amorphous SiO2 with 4.1 OH per nm², band of the bend of CH bonded to two C (mixed with the C-C stretch of CH bonded to two C; the 2nd highest in wavenumber of 6 such; one mode per cell) at the reacting site after the step O-H* + SiPh(OMe)3 → O-SiPh(OMe)2* + MeOH, 1.5 nm² cell; r2SCAN+rVV10 (remark: not checked against measurements; one small patch, and a learned potential made the glass; the product may have lower forms); infrared intensity (per cell, field normal to the surface) 1.5 km/mol
β-Si3N4(0001) with 6.0 NH2 and 6.0 NH per nm², band of the bend of NH bonded to two Si (the higher in wavenumber of 2 such; one mode per cell) at the reacting site before the step N-H* + Hf(NEtMe)4 → N-Hf(NEtMe)3* + HNEtMe, 1.5 nm² cell; r2SCAN+rVV10 (remark: not checked against measurements); infrared intensity (per cell, field normal to the surface) 14 km/mol
Si(001)-(2×1):H surface, band of the Si-H stretch of SiH bonded to three Si (2 modes per cell) at the reacting site before the step BH3(g) + H* → BH2* + H2(g) (at a surface Si atom), 2.4 nm² cell; DFT (PBEsol) (remark: not checked against measurements); infrared intensity (per cell, field normal to the surface) 27 km/mol
hydroxylated α-Al2O3(0001), with 15.3 bridging OH per nm², band of the bend of OH bonded to two Al (the 3rd highest in wavenumber of 3 such; one mode per cell) at the reacting site after the step O-H* + SiMe3(NMe2) → O-SiMe3* + HNMe2, 1.4 nm² cell; r2SCAN+rVV10 (remark: not checked against measurements; the product may have lower forms; less sure, as it couples to atoms that were held); infrared intensity (per cell, field normal to the surface) 25 km/mol
SH/H-terminated Ge(100)-(2×1) (one of each per dimer, all SH on the same side of the dimer row), band of the Ge-H stretch of GeH bonded to three Ge (4 modes per cell), 1.3 nm² cell; r2SCAN+rVV10 (remark: not checked against measurements; this method's intensities are noisy on Si and Ge, and weak ones by twofold or more); infrared intensity (per cell, field normal to the surface) 44 km/mol
saturated AlN(10-10) with one Al–NH<sub>2</sub> bond per topmost Al and one N–H bond per topmost N, band of the antisymmetric N-H stretch of NH2 bonded to Al and Hf (one mode per cell) at the reacting site after the step N-H* + HfCl4 → N-HfCl3* + HCl, 0.9 nm² cell; r2SCAN+rVV10 (remark: not checked against measurements; noisy force constants; the product may have lower forms); infrared intensity (per cell, field normal to the surface) 0.0 km/mol